First-principles data

## second intermediate in the aqueous cleavage of the Ge-Ge bond of GeH2(OH)-GeH3 (a cluster model of germanium) by NH2O⁻, 3 further explicit waters, etchant at 1 mol/L, associative path; at this point: with the bond broken and a new group on the center
B3LYP-D4/C-PCM results
Ge–Ge(leaving group) distance: 4.516 Å

## fourth transition state in the aqueous oxidation of the Ge-Ge bond of Ge(OH)3-GeH3 (a cluster model of germanium) by peracetic acid with HF, 3 further explicit waters, etchant at 1 mol/L, its parts already together, multistep oxidation; at this point: Ge-O forms, Ge-Ge breaks, O-O breaks and H transfer
B3LYP-D4/C-PCM results
Ge–Ge(leaving group) distance: 2.570 Å
abs(ν$_{imag}$): 480 cm-1